Within DFT (PBE), wurtzite gallium nitride (+2.4% biaxial strain in the (10-10) plane, other dimensions held) is found to have a mean distance to the closest neighbouring atom of 1.989 angstrom, a smallest first-neighbour distance of gallium of 1.989 angstrom and a largest Ga–ligand distance in the first coordination shell of 2.017 angstrom.

Within DFT-LDA, orthorhombic MgZn2O3 (Cmc21, #36) (+1.5% shear strain between [010] and [100]) is found to have a mean distance to the closest neighbouring atom of 1.946 angstrom, a smallest first-neighbour distance of oxygen of 1.944 angstrom and a largest O–ligand distance in the first coordination shell of 1.959 angstrom.

orthorhombic AuSn8Sb (C222, #21) (-2.4% biaxial strain in the (001) plane, other dimensions held) was studied in DFT (r2SCAN), where its mean distance to the closest neighbouring atom equals 2.903 angstrom, its smallest first-neighbour distance of gold equals 2.868 angstrom and its largest Au–ligand distance in the first coordination shell equals 2.898 angstrom.

orthorhombic K5PS4Cl2 (Amm2, #38) (on the lattice of Ag5PS4Cl2) was studied in DFT (r2SCAN), where its mean distance to the closest neighbouring atom equals 2.402 angstrom and its K-site bond distance averaged over the first neighbor shell equals 2.745 angstrom.

Within DFT (PBE), trigonal NbWAl10 (P312, #149) (+1.5% biaxial strain in the (0001) plane, other dimensions held) is found to have a mean distance to the closest neighbouring atom of 2.786 angstrom, a smallest first-neighbour distance of niobium of 2.821 angstrom and a largest Nb–ligand distance in the first coordination shell of 2.904 angstrom.

Within DFT (PBE), a free-standing 2D crystal of NbS2 (niobium disulfide) is found to have a mean distance to the closest neighbouring atom of 2.484 angstrom, a vertical distance between the top and bottom atoms of 3.079 angstrom, a unit-cell edge length a of 3.376 angstrom and a Nb-site bond length averaged over the 6 nearest neighbours of 2.484 angstrom.

Within DFT (PBEsol), monoclinic ordered Sc0.5In0.25Al0.25N (P2/m, #10) (+3.6% shear strain between [100] and [010]) is found to have a mean distance to the closest neighbouring atom of 2.164 angstrom, a smallest first-neighbour distance of aluminum of 2.131 angstrom and a largest Al–ligand distance in the first coordination shell of 2.215 angstrom.

spinel Sc2MnSe4 (-4.5% uniaxial strain along [001], other dimensions held) was studied in DFT (PBEsol), where its mean distance to the closest neighbouring atom equals 2.491 angstrom, its smallest first-neighbour distance of scandium equals 2.644 angstrom and its largest Sc–ligand distance in the first coordination shell equals 2.657 angstrom.